r2SCAN+rVV10 predicts that Ba3Ir (space group Cmmm) has a Ba–Ir nearest-neighbor distance of 3.01 Å.